[r2SCAN+U and HSE06] HgV2(P2O7)2 (space group P-1): static dielectric constant ε0 = 8
[r2SCAN] BiTaO4 (space group P-1): static dielectric constant ε0 = 52; vs measured: BiTaO4 (phase not stated): static permittivity = 43.5 (ceramic, at microwave frequency)
[r2SCAN and r2SCAN+rVV10] NaClO2·3H2O (space group P-1): static dielectric constant ε0 = 4
[r2SCAN] Pr2O2(CN2) (space group P-3m1): static dielectric constant ε0 = 11
[r2SCAN and r2SCAN+rVV10] LiAl2(OH)6Cl (space group P63/mcm): static dielectric constant ε0 = 7
[r2SCAN] ZnCN2 (space group I-42d): static dielectric constant ε0 = 7
[r2SCAN+U and HSE06] Fe2TiO5 (space group C2/c): static dielectric constant ε0 = 48
[r2SCAN+U and HSE06] Ag2Co3F8 (space group C2/m): static dielectric constant ε0 = 7
[r2SCAN] Cu3POSe3 (space group Cm): static dielectric constant ε0 = 12
[r2SCAN] Pb5Zr3Ti2O15 (space group Cm): static dielectric constant ε0 = 97; vs measured: PbZr0.6Ti0.4O3 (alloy): static permittivity = 608 (film, at 1 kHz, random orientation)
[r2SCAN] BaCeO3 (space group Imma): static dielectric constant ε0 = 30
[r2SCAN and r2SCAN+rVV10] In(IO3)3 (space group R-3): static dielectric constant ε0 = 12